First-principles data

* ordered KCl0.6Br0.4(100) slab (space group C2/m), thickness t = 13.3 Å: DFT (r2SCAN) E_surf 0.36 J/m²
* AuPd(11-20) slab (space group P-6m2), thickness t = 7.0 Å: DFT-PBE average DOS within approximately ±0.2 eV of the Fermi level 0.890 states/eV per atom